Calculated properties

ZnP₂S₆ (space group C2/c, No. 15), antisite sulfur on the zinc sublattice (SZn) by DD-RSH-CAM → transition level (0/+4) above Ev 0.27 eV, transition level (0/+4) below Ec 3.32 eV, acceptor level (-1/0) above Ev 2.27 eV, acceptor level (-1/0) below Ec 1.32 eV, double acceptor level (-2/-1) above Ev 2.66 eV, double acceptor level (-2/-1) below Ec 0.94 eV
CuInSiS₄ (space group I-4, No. 82), indium-site thulium (TmIn) by r2SCAN with HSE06 band edges (remark: 4f levels left out) → donor level (0/+1) above Ev 0.03 eV, donor level (0/+1) below Ec 2.69 eV, transition level (-2/0) above Ev 2.63 eV, transition level (-2/0) below Ec 0.09 eV
AgGaTeSe (space group Cc), Se vacancy by DD-RSH-CAM → transition level (0/+2) above Ev 0.47 eV, transition level (0/+2) below Ec 1.17 eV, acceptor level (-1/0) above Ev 0.90 eV, acceptor level (-1/0) below Ec 0.74 eV, double acceptor level (-2/-1) above Ev 1.32 eV, double acceptor level (-2/-1) below Ec 0.32 eV
AgCu₂TaSe₄ (space group P-42m, No. 111), selenium vacancy defect (VSe) by r2SCAN+rVV10 with HSE06 band edges → donor level (0/+1) above Ev 0.05 eV, donor level (0/+1) below Ec 2.26 eV, acceptor level (-1/0) above Ev 1.88 eV, acceptor level (-1/0) below Ec 0.43 eV
cubic ZnIn2S4 (space group Fd-3m), F on S's site by DFT-HSE06 → donor level (0/+1) above Ev 2.35 eV, donor level (0/+1) below Ec 0.01 eV
InF₃ (space group R-3c, No. 167), indium-site magnesium (MgIn) by r2SCAN with HSE06 band edges (remark: further charges may be stable) → acceptor level (-1/0) above Ev 2.98 eV, acceptor level (-1/0) below Ec 3.47 eV
YMo₂SbO₉ (space group C2/c, No. 15), molybdenum-site chromium (CrMo), site 8f at 0.25 0.19 0.7 by r2SCAN with HSE06 band edges (remark: further charges may be stable) → acceptor level (-1/0) above Ev 3.04 eV, acceptor level (-1/0) below Ec 1.18 eV, double acceptor level (-2/-1) above Ev 3.56 eV, double acceptor level (-2/-1) below Ec 0.67 eV
B2CS (space group I-42d), P on C's site by r2SCAN with HSE06 band edges → donor level (0/+1) above Ev 2.15 eV, donor level (0/+1) below Ec 0.07 eV
Rb₂SeI₂Cl₄ (space group I4/m, No. 87), chlorine-site sulfur (SCl) by r2SCAN+rVV10 with HSE06 band edges → acceptor level (-1/0) above Ev 1.20 eV, acceptor level (-1/0) below Ec 0.80 eV
Bi₂Ge₃O₉ (space group P6₃/m, No. 176), bismuth-site tin (SnBi) by DFT-HSE06 → donor level (0/+1) above Ev 1.92 eV, donor level (0/+1) below Ec 2.61 eV, acceptor level (-1/0) above Ev 2.21 eV, acceptor level (-1/0) below Ec 2.32 eV
kesterite Ag₂ZnSiSe₄, antisite silicon on the zinc sublattice (SiZn) by r2SCAN with HSE06 band edges → transition level (0/+2) above Ev 1.11 eV, transition level (0/+2) below Ec 0.86 eV
Zn₂SnSiN₄ (space group Pmn2₁, No. 31), nitrogen-site carbon (CN), site 4b at 0.22 0.82 0.89 by DFT-HSE06 (remark: further charges may be stable) → acceptor level (-1/0) above Ev 1.09 eV, acceptor level (-1/0) below Ec 1.47 eV